DFT results

- InGaZnO4 in the amorphous state, Zn atom (bonded to 4 O; 3.07 Å from the defect) at an O vacancy holding one H (charge -1; as H on metal; the missing O was bonded to 2 In and 2 Zn; nearest metals Zn at 1.6 Å, Zn at 2.2 Å, In at 2.3 Å, In at 2.6 Å and Zn at 3.1 Å): r²SCAN (remark: such values missed their lab check; a learned potential made the glass; it may ionize in a larger cell; metals trap two of the electrons, and in HSE06 such forms are almost never as stable as charge +1; includes a lasting rearrangement of the glass) quadrupole coupling C_Q of ⁶⁷Zn 24.5 MHz, field-gradient asymmetry η 0.37